Calculated properties

GaAs in F-43m, ordered alloy with Zn on 1 of 8 Ga sites, neutral Ga7ZnAs8 cell of symmetry F-43m by RPBE => average cell edge a reduced to the host unit cell 5.798 Å
Al1 N1 in P6_3mc, hexagonal, ordered alloy with Ge substituting for 1 of 8 Al atoms, wurtzite structure, neutral Al7GeN8 cell of symmetry P3m1 by PBEsol => average cell edge a reduced to the host unit cell 3.138 Å, average c-axis length normalized to the host unit cell 5.071 Å